First-principles data

Task: estimate the DFT-r2SCAN result for N diffusion along the Ir Σ5(001) twist GB (fcc) (remark: this method missed its lab check).
Answer: ΔE for moving the solute from its most stable bulk Ir site to the segregation site (negative = downhill) -1.57 eV

Q: What does DFT-PBEsol give for Ti diffusion along the Ir(111)/N-terminated TiN(111) coincidence interface (matched at 16:13 surface cells, rotated by 13.9°, TiN strained by 0.8% and 0.8%) (remark: the same calculation in r2SCAN missed its lab check; an idealized interface)?
A: The ΔE for moving the solute from its most stable bulk Ir site to the segregation site (negative = downhill) is -1.84 eV.